Calculated properties

formula & system & theory & remark & result \\
\hline
cyclo[C(CHCH₂)CHCHCHCH]* + O* → cyclo[C(CHCH)CHCHCHCH]* + OH* on Ru(10-11) & - & optB88-vdW//rev-vdW-DF2 & not checked against measurements & reaction energy E_rxn, non-interacting separate adsorbates 0.37 eV \\
amorphous HfO2 with 6.7 OH per nm² & reaction O-H* + Hf(MeCp)2Me(OMe) → O-Hf(MeCp)2(OMe)* + CH4 (Hf(MeCp)2Me(OMe) = methoxo(methyl)bis(methylcyclopentadienyl)hafnium) at a full inhibitor layer of acetylacetone (enol) (bound by Hacac + OH* → C5H7O2* + H2O; 3.3 per nm²), less one molecule per cell,, 1.19 nm² cell & rev-vdW-DF2//r2SCAN+rVV10 & not checked against measurements; one patch of a glass that a learned potential made & reaction energy before product desorption, relative to the separated reactants -0.84 eV \\
splitting of Al(CH₃)₃* into Al(CH₃)₂* and CH₃* on the Al₃Ti(110) surface with aluminum as the outermost layer & - & RPBE//rev-vdW-DF2 & this method puts whole depositions too far uphill & reaction energy E_rxn, non-interacting separate adsorbates -0.25 eV \\
splitting of Nb(CH₃)₂* into Nb(CH₃)* and CH₃* on the NbSi₂(10-12) surface with silicon as the outermost layer & - & rev-vdW-DF2 & this method puts whole depositions too far uphill; a bond is so stretched that an adsorbate may be little more than its pieces & reaction energy E_rxn, non-interacting separate adsorbates -0.41 eV \\
amorphous SiOCN network in which 11% of the atoms are hydrogen (simulation cell Si₄₀O₄₀N₁₈C₁₀H₁₄) & reaction Si-O + H2O → Si-OH + H-O of one molecule with one Si-O bond, local environment of one typical 1.63 Å bond: 2 O, 1 N and 1 C around the attacked Si, 2 Si around the departing O, with a 126° bond angle at the latter & PBE0-D3(BJ) on r2SCAN+rVV10 geometries & the same calculation in r2SCAN+rVV10 missed its lab check on reaction energies; the glass is a bond-switching model; the attacked bond doesn't fully break & reaction energy relative to the gas-phase molecule and the pristine glass (negative = exothermic) 0.94 eV \\
the reaction IrO(EtCp)* → Ir(EtCp)* + O* on Ir(111) & - & RPBE//rev-vdW-DF2 & this method puts whole depositions too far uphill & reaction energy E_rxn, non-interacting separate adsorbates -0.71 eV \\
a-SiN:H with 20 at.% H (Si₄₄N₆₂H₂₆ model) & reaction Si-N + H2S → Si-SH + H-N of one molecule with one Si-N bond, site-averaged over 3 representative bonds & r2SCAN+rVV10 & this method missed its lab check on reaction energies; the glass is a bond-switching model; many such bonds gave no path; at some sites the attacked bond doesn't fully break; at some sites it includes a lasting rearrangement of the glass & reaction energy relative to the gas-phase molecule and the pristine glass (negative = exothermic) 2.10 eV \\
elementary step MoF₅* + SiI₃* → MoF₄* + SiFI₃* on Si-terminated Mo₃Si(110) & - & RPBE//rev-vdW-DF2 & this method puts whole depositions too far uphill; a bond is so stretched that an adsorbate may be little more than its pieces & reaction energy E_rxn, non-interacting separate adsorbates -0.68 eV \\
CH₃C(CH₂)(CH₃)NH₂* + O* → CH₃C(CH)(CH₃)NH₂* + OH* step on the (110) surface of Mo & - & rev-vdW-DF2 & not checked against measurements & reaction energy E_rxn, non-interacting separate adsorbates 0.48 eV \\
surface step Al(CH₃)* + H* → Al* + CH₄* on the Al/Ni-terminated NiAl(110) surface & - & r2SCAN+rVV10//rev-vdW-DF2 & this method puts whole depositions too far uphill & reaction energy E_rxn, non-interacting separate adsorbates 1.00 eV \\
hydrogenated amorphous silicon carbonitride (a-SiCN:H, 21 at.% H, Si₄₆N₃₂C₂₆H₂₈ cell) & reaction Si-N + HF → Si-F + H-N of one molecule with one Si-N bond, lowest located in a site search for this bond type & r2SCAN on r2SCAN+rVV10 geometries & the same calculation in r2SCAN+rVV10 missed its lab check on reaction energies; the glass is a bond-switching model; this glass's gap and easiest reactions may be those of defects & reaction energy relative to the gas-phase molecule and the pristine glass (negative = exothermic) -2.04 eV \\
amorphous Si₃N₄, surface groups: 4.3 NH₂/nm² + 4.3 NH/nm² & reaction N-H* + benzaldehyde → N-(benzaldehyde·H)*, 1.16 nm² supercell & HSE06-D3(BJ)//r2SCAN+rVV10 & not checked against measurements; its edge-sharing tetrahedra may be unusually reactive; one patch of a glass that a learned potential made; the slab has a lower form & reaction energy before product desorption, relative to the separated reactants -1.20 eV \\
α-cristobalite SiO2(101) with 4.9 Cl per nm² & reaction Mo(CO)6 → Mo(CO)5* + CO, 1.63 nm² cell & rev-vdW-DF2//r2SCAN+rVV10 & not checked against measurements & reaction energy before product desorption, relative to the separated reactants 0.95 eV; ΔE, separated reactants → separated products 1.08 eV; desorption energy of the gaseous by-product 0.13 eV \\
Al–Cl bond scission on Al-terminated θ-CuAl₂(001) (Al(CH₃CH(CH₂)CH₃)3Cl* → Al(CH₃CH(CH₂)CH₃)3* + Cl*) & - & RPBE//rev-vdW-DF2 & this method puts whole depositions too far uphill & reaction energy E_rxn, non-interacting separate adsorbates 0.13 eV \\
the reaction AlHF* → AlF* + H* on W(110) & - & rev-vdW-DF2 & this method puts whole depositions too far uphill & reaction energy E_rxn, non-interacting separate adsorbates -0.16 eV \\
amorphous TiO2 with 4.1 OH per nm² & reaction HfCl4 → HfCl3* + Cl*, 1.46 nm² cell & ωB97M-V//r2SCAN+rVV10 & not checked against measurements; one patch of a glass that a learned potential made; other bonds change too & reaction energy before product desorption, relative to the separated reactants -1.75 eV \\